At the HISS level, FeBaS2O8 (#147) shows a theoretical HOMO-LUMO energy gap ΔE_HL of 5.584 eV and a max. atomic spin moment m_s of 3.649 μ_B.
At the HSE06 level, Sb substituting for Se (site 2 of 4) in Mg3Cd3S2Se4 (Cm) (1 in 12) shows a theoretical HOMO-LUMO energy gap ΔE_HL of 0.731 eV, a total spin moment m_s of the cell of 1 μ_B and a max. atomic spin moment m_s of 0.320 μ_B.
According to SCAN+rVV10, In3AlAs2Sb2 (Pmm2) has a theoretical HOMO-LUMO energy gap ΔE_HL of 0.036 eV.
At the r2SCAN+D3(BJ) level, Au substituting for Se (site 1 of 3) in HfSe3 (P21/m) (1 in 24) (remark: doubtful: a missing or small moment may come from starting with too little spin, or none) shows a theoretical HOMO-LUMO energy gap ΔE_HL of 0.000 eV.
At the HSE06 level, Ge_S in tin disulfide (SnS2) (#141) (substituted fraction x = 1/16) (remark: doubtful: the moment doesn't fit the electron count, so bands are partly filled on this k-mesh) shows a theoretical HOMO-LUMO energy gap ΔE_HL of 0.000 eV, a total spin moment m_s of the cell of 1 μ_B and a max. atomic spin moment m_s of 0.227 μ_B.
According to evGW@r2SCAN, neutral Sb_Ga (site 2 of 4) in AlGa4AsSb4 (#8) (cell size N_atoms = 30) (remark: doubtful: the k-points may have missed a band edge, or a crossing of bands) has a theoretical HOMO-LUMO energy gap ΔE_HL of 0.401 eV.
According to HSE06, Ag_Cu in CuMg5O6 (#12) (substituted fraction x = 1/4) has a theoretical HOMO-LUMO energy gap ΔE_HL of 2.156 eV and a max. atomic spin moment m_s of 0.756 μ_B.
At the rVV10 level, P_S (site 1 of 2) in In6TeS2Se3 (#156) (25% P doping) shows a theoretical HOMO-LUMO energy gap ΔE_HL of 0.000 eV.
At the DD-RSH-CAM level, Bi_Pb in PbMgF6 (#148) (substituted fraction x = 1/4) shows a theoretical HOMO-LUMO energy gap ΔE_HL of 4.307 eV, a total spin moment m_s of the cell of 1 μ_B and a max. atomic spin moment m_s of 0.236 μ_B.
According to HSE06, double perovskite TbNaCs2Cl6 has a theoretical HOMO-LUMO energy gap ΔE_HL of 6.210 eV and a max. atomic spin moment m_s of 5.890 μ_B.
At the AM05 level, Na6CoSe4 (P63mc) shows a theoretical HOMO-LUMO energy gap ΔE_HL of 0.255 eV.
According to HSE06, Sb_Mg in magnesium tetraboride (MgB4) (#62) (12.5% Sb doping) has a theoretical HOMO-LUMO energy gap ΔE_HL of 0.000 eV.
According to PBEsol, Sb_Se (6-fold site) in ZnMnBaSe3 (#63) (substituted fraction x = 1/18) (remark: not the ground state) has a theoretical HOMO-LUMO energy gap ΔE_HL of 0.000 eV.
At the DD-r2SCANH level, Ag_Mg (site 1 of 2) in ordered Mg0.5Cd0.5Te (#160) (substituted fraction x = 1/8) shows a theoretical HOMO-LUMO energy gap ΔE_HL of 0.000 eV.
According to DD-RSH-CAM+SOC, Te_S (3-fold site) in Bi4As2S3 (#164) (substituted fraction x = 1/12) has a theoretical HOMO-LUMO energy gap ΔE_HL of 0.000 eV.
At the PBEsol level, Cd substituting for Al (site 2 of 2) in InAl2B2As5 (Cm) (1 in 6) (remark: doubtful: it relaxed to a cell whose proportions differ from the given one's by over 8%) shows a theoretical HOMO-LUMO energy gap ΔE_HL of 0.000 eV.
According to HSE06, P_C in Al2Nb3C (#213) (substituted fraction x = 1/4) has a theoretical HOMO-LUMO energy gap ΔE_HL of 0.000 eV.
According to r²SCAN, neutral V_Mn in MnYbSb2 (#129) (cell size N_atoms = 32) (remark: doubtful: the moment doesn't fit the electron count, so bands are partly filled on this k-mesh) has a theoretical HOMO-LUMO energy gap ΔE_HL of 0.000 eV.
According to r²SCAN, I substituting for Te (site 6 of 7) in Mo3VSeTe7 (P3m1) (1 in 21) has a theoretical HOMO-LUMO energy gap ΔE_HL of 0.000 eV.
At the r2SCAN+rVV10 level, Ru substituting for Cu in 3R beta-CuCNS (R3m) (1 in 8) shows a theoretical HOMO-LUMO energy gap ΔE_HL of 0.811 eV.
According to r²SCAN, Ag_Sn in α-PbO2-type tin dioxide (#60) (substituted fraction x = 1/8) has a theoretical HOMO-LUMO energy gap ΔE_HL of 0.326 eV.
According to rev-vdW-DF2, I_Br in PdKRbBr4 (#47) (substituted fraction x = 1/16) has a theoretical HOMO-LUMO energy gap ΔE_HL of 1.165 eV.
At the PBEsol level, a neutral Te vacancy (site 1 of 3) in Pb7Se2Te5 (P-1) (28-atom cell) shows a theoretical HOMO-LUMO energy gap ΔE_HL of 0.070 eV.
According to LDA, Si_As (site 1 of 3) in SbAs3Te6 (#11) (substituted fraction x = 1/12) has a theoretical HOMO-LUMO energy gap ΔE_HL of 0.000 eV.